DFT results

When half-Heusler LaPtBi (space group F-43m) is calculated with r2SCAN+rVV10, the cell volume per atom is 27 Å³ per atom.